Crystal	Case	Functional	Remark	Infrared intensity (per cell, summed over both in-plane directions) [km/mol]
SiO2(101) (α-cristobalite, 4.9 single silanols/nm²)	band of the bend of OH bonded to Si (the 3rd highest in wavenumber of 3 such; one mode per cell) at the reacting site after the step O-H* + SiMe2(NMe2)2 → O-SiMe2(NMe2)* + HNMe2, 1.6 nm² cell	PBEsol	not checked against measurements; the product may have lower forms; rough, from few k-points	42
H/Si(100)-(2×1) at 1 ML coverage (one H on each dimerized Si)	band of the Si-Si stretch of Si bonded to three C and Si (mixed with the motion of the slab's own bonds; one mode per cell) at the reacting site after the step Si-H* + SiMe3Cl → Si-SiMe3* + HCl, 1.2 nm² cell	PBEsol	not checked against measurements; the product may have lower forms; less sure, as it couples to atoms that were held; rough, from few k-points	4.7
β-Si3N4(0001) (NH2: 6.0 nm⁻², NH: 6.0 nm⁻²)	band of the Mo-N stretch of N bonded to Mo and Si (mixed with the twist of NH2 bonded to two Si; Si-N stretch of N bonded to Mo and Si; one mode per cell) at the reacting site before the step N-MoF5* + N2H4 → N-MoF4(NHNH2)* + HF (earlier: MoF6 binds at N-H and loses F as HF; one surface proton had also moved), 1.5 nm² cell	PBEsol	not checked against measurements; rough, from few k-points	39